Task: estimate the r2SCAN+rVV10 result for SiH(NMe2)3 adsorbed on amorphous SiO2 with 4.1 Si-CH3 per nm² (not dissociated, surface concentration 0.69E14 cm-2) (remark: one small patch, and a learned potential made the glass).
Answer: shortest nonbonded distance from adsorbate H to surface O 2.50 Å

Task: estimate the ωB97M-V/C-PCM//B3LYP-D4 result for Si–Si bond scission by H2F3⁻ in water for the silicon model cluster Si(OH)3–SiH3 (3 additional explicit H₂O, etchant at 1 mol L⁻¹, associative reaction path) (remark: this method missed its lab check).
Answer: Gibbs energy barrier at 25 °C (largest rise from the reactants or any minimum reached first) 54.4 kJ/mol and log10 of the Eyring rate per bond in s⁻¹ (25 °C, 1 mol/L of etchant) 3.3

Task: estimate the r2SCAN+rVV10 result for the reaction H* + H* → H2(g) (recombinative desorption) at an adatom and the nearest rest atom (N-H and Al-H) on H-covered AlN(0001)-2×2 with N adatoms (A_cell = 1.00 nm²) (remark: this method missed its lab check on barriers).
Answer: activation barrier 2.96 eV and reverse barrier (from the adsorbed products) 0.20 eV

Q: What does PBEsol give for lanthanum-doped Hf0.5Zr0.5O2 in the polar Pca2_1 phase, La on 12.5% of cation sites with compensating V_O on 3.12% of O sites (zero stress, single Hf14Zr14La4O62 SQS, single domain, axis 1 ∥ long axis, axis 3 ∥ P (fluorite reference)) (remark: not checked against measurements; functionals disagree widely)?
A: The piezoelectric constant d33 is 0.5 pm/V and the piezoelectric constant d33,f of a clamped film (along c) is -1.66 pm/V.

Task: estimate the optB88-vdW on rev-vdW-DF2 geometries result for an ordered monolayer of the thiol C4H10S (R-SH → RS* + H*, R = butyl, H* on a surface anion) on pristine Cu2O(111) (remark: this kind of calculation missed its lab check; a non-stoichiometric surface may be more stable; at one density or more, the molecules pull a cation off the surface, and may etch it; at one density or more, includes a rearrangement of the surface).
Answer: packing density with the lowest energy per molecule (out of 3.23 and 4.84) 3.23 molecules/nm²

Q: What does optB88-vdW//rev-vdW-DF2 give for the reaction MoCp(CO)(NO)* → MoCp(NO)* + CO* on Mo(110) (remark: this method puts whole depositions too far uphill)?
A: The reaction energy (each species adsorbed separately) is 0.83 eV.

Q: What does PBEsol give for orthorhombic Rh3Sn5Y2 (Cmc2_1) (r²SCAN geometry, a < c < b setting)?
A: The ballistic conductance per area (across the (001) plane) is 0.219 ×10¹⁵ S/m², the ballistic conductance per area (across the (100) plane) is 0.524 ×10¹⁵ S/m², the ballistic conductance per area (across the (010) plane) is 0.135 ×10¹⁵ S/m², the ballistic conductance per area (across the (110) plane) is 0.517 ×10¹⁵ S/m², the ballistic conductance per area (across the (101) plane) is 0.473 ×10¹⁵ S/m² and the ballistic conductance per area (across the (011) plane) is 0.217 ×10¹⁵ S/m².

Task: estimate the HSE06 result for an interstitial sodium atom in monoclinic Al7BN8 (Cm) (atomically ordered alloy).
Answer: distance from the Na atom to its nearest neighbour, N (charge +1) 2.01 Å and distance from the Na atom to its nearest neighbour, B (charge 0) 2.00 Å

Q: What does r2SCAN-D4//ωB97X-D3(BJ) give for the electron-impact fragmentation of SnCl2Br gas into the cation SnClBr⁺ and the atomic anion Cl⁻ (remark: not checked against measurements)?
A: The thermochemical threshold energy at 0 K is 8.07 eV.

Task: estimate the PBEsol on HSE06 geometries result for an interstitial hydrogen atom next to a missing aluminum atom in alpha-aluminum(III) oxide (R-3c) (charge -1, spin 1/2, about C1 symmetry, nucleus: Al with 6 O at 1.84 to 1.99 Å, 1.87 Å from the atom with the most spin) (remark: the isotropic part lacks core polarization).
Answer: isotropic ²⁷Al hyperfine coupling a -15.0 MHz and axial ²⁷Al hyperfine coupling b (A∥ = a + 2b) 0.89 MHz

Q: What does PBEsol give for a single tungsten adatom on a pseudomorphic tantalum monolayer on tungsten (110) (remark: not checked against measurements; the added element's arrangement is assumed)?
A: The hopping diffusion barrier in the easiest direction is 0.643 eV.

Task: estimate the HSE06 (partly with r2SCAN force constants) + T-matrix and Boltzmann transport result for F on O's site in beta-Ga2O3 (C2/m) (threefold (two octahedral Ga neighbors) O site, charge +1, no free-carrier scattering, 1e20 defects/cm³, axes b < c < a) (remark: the same calculation in r2SCAN missed its lab check on dopants that give free carriers; the defect's scattering is probably a little low).
Answer: lattice thermal conductivity at 300 K (along a) 11.8 W/(m K), lattice thermal conductivity at 300 K (along b) 18.5 W/(m K) and lattice thermal conductivity at 300 K (perpendicular to a and b) 15.8 W/(m K)

Task: estimate the RPBE on r2SCAN geometries result for Ag migration by the interstitial mechanism in Ta2C (P-3m1) (remark: not checked against measurements; a lower, disordered structure isn't counted).
Answer: migration barrier (within the (001) plane) 2.64 eV, upper bound on the migration barrier (in all three dimensions) 3.17 eV and solution energy at the highest saddle (against bulk Ag) 10.75 eV

Q: What does PBE0-D3(BJ)/SMD//B3LYP-D4 with 12 explicit outer waters give for [In(H2O)6]³⁺(aq) + C4H4O5²⁻(aq) ⇌ [In(C4H4O5)(H2O)3]⁺(aq) + 3 H2O (ligand, in any protonation state: L-malate) (remark: the same calculation in ωB97M-V/SMD missed its lab check; the method's mean absolute error on like measurements is 2.2 log units)?
A: The log10 of the binding constant at 25 °C is 10.2.

Q: What does RPBE//r2SCAN+rVV10 give for the etch step *Al + *Cl → AlCl(g) (the Al is an adatom, and takes Cl from the terrace) on Al(111) with 0.9 Cl/nm² on the terrace (1.10 nm² slab cell) (remark: not checked against measurements; the saddle may be that of another motion)?
A: The activation barrier is 0.04 eV, the reverse barrier (from the adsorbed products) is 0.09 eV and the overall barrier (largest rise from any state to a later one, desorption included) is 0.62 eV.

Q: What does RPBE//rev-vdW-DF2 give for CH3CH2CH on the (111) surface of iridium (remark: the same calculation in rev-vdW-DF2 missed its lab check)?
A: The formation energy (against CH4(g) and H2(g)) is 2.74 eV.

Task: estimate the RPBE//r2SCAN+rVV10 result for the reaction O(surface) + H2S(g) → S(surface) + H2O(g) on initially bare wurtzite ZnO(10-10) in which 1.5 O per nm² have been substituted by S (1.34 nm² slab cell) (remark: not checked against measurements).
Answer: mean reaction energy (from zero up to this coverage) -1.11 eV and mean reaction energy (from 0.7 per nm² up to this coverage) -1.11 eV

Q: What does r2SCAN give for an O atom (bonded to 3 In; 2.44 Å from the defect) at an O vacancy (charge 0; the missing O was bonded to 3 In; nearest metals In at 1.7 Å, In at 2.0 Å, In at 2.6 Å, Zn at 3.3 Å and In at 3.6 Å) in amorphous phase of In-Ga-Zn-O with 3:1:1 cation stoichiometry (remark: such values missed their lab check; a learned potential made the glass)?
A: The quadrupole coupling C_Q of ¹⁷O is 5.09 MHz and the field-gradient asymmetry η is 0.61.

Task: estimate the RPBE//PBE0-D3(BJ) result for the gas-phase reaction AlH(CH3)I → Al(CH3)I + H (remark: not checked against measurements).
Answer: reaction enthalpy at 298 K 313.2 kJ/mol

Q: What does r2SCAN on HSE06 geometries give for Ge on Si's site next to Zn on Si's site in diamond cubic Si (Fd-3m) (charge +1, spin 3/2, about C3v symmetry, nucleus: Ge with 3 Si at 2.39 Å and 1 Zn at 2.49 Å, part of the defect, 2.49 Å from the atom with the most spin) (remark: the ground state is unsure; probably depends on the cell's size; sensitive to the k-mesh)?
A: The net spin on the atom (in its Voronoi cell) is 0.217 electrons.

Task: estimate the ωB97M-V//ωB97X-D3(BJ) result for the gas-phase ion-pair formation e⁻ + GaMe3(C2H4) → GaMe2(C2H4)⁺ + CH3⁻ + e⁻ (remark: not checked against measurements).
Answer: thermochemical threshold energy at 0 K 8.56 eV

Task: estimate the ωB97X-D3(BJ) result for gaseous PO2I (name: iododioxophosphorus).
Answer: zero-point energy 0.252 eV

Q: What does r2SCAN give for an In atom (bonded to 6 O; 3.98 Å from the defect) at interstitial H (charge +1; as a hydroxyl; nearest metals Ga at 2.3 Å, In at 2.5 Å, Ga at 2.7 Å, Ga at 2.8 Å and In at 3.1 Å) in a-In-Ga-O (cation ratio In:Ga = 1:2) (remark: not checked against measurements; a learned potential made the glass; without the cell's charged background, about 0.2 eV higher per unit of positive charge; with the core hole its sign may differ)?
A: The initial-state In 1s binding-energy shift (relative to its element's mean in the defect-free film) is 0.10 eV and the initial-state In 1s binding-energy shift (relative to the same atom without the defect) is 0.10 eV.

Task: estimate the LAK on r2SCAN geometries result for an O atom (bonded to 1 In and 3 Zn; 3.30 Å from the defect) at an O vacancy holding one H (charge +1; as H on metal; the missing O was bonded to 1 In and 2 Zn; nearest metals Zn at 2.0 Å, Zn at 2.2 Å, In at 2.5 Å, Zn at 3.0 Å and In at 3.1 Å) in amorphous phase of In-Ga-Zn-O with 2:1:3 cation stoichiometry (remark: such values missed their lab check; a learned potential made the glass).
Answer: quadrupole coupling C_Q of ¹⁷O -1.85 MHz